Computed values

Task: estimate the r2SCAN with HSE06's shift result for a-(HfO₂)₀.₈₁(Nb₂O₅)₀.₁₂₅(Bi₂O₃)₀.₀₆₅ (remark: a learned potential made the glass).
Answer: calculated Tauc bandgap Eg 4.339 eV and index of refraction at 633 nm 2.137

Q: What does hybrid DFT (HSE06) give for an interstitial Pt atom in a-O₆₆.₆₇Si₃₃.₃₃ (average over sites) (remark: this method missed its lab check; a learned potential made the glass; HSE06 spreads holes too much in silica)?
A: The vertical trap level above the valence band edge for q = -1 → 0 is 4.06 eV and the EC − Et, vertical transition -1 → 0 is 3.43 eV.